First-principles data

We ran MACE-MPA-0 (machine-learned potential) on Sr2ScTaO6 (C2/c) ((001) biaxial strain, ε = +1.5%) and found that its strain energy is 4.788 meV/atom and its mean in-plane stress σ∥ (positive = tensile) is 3.629 GPa.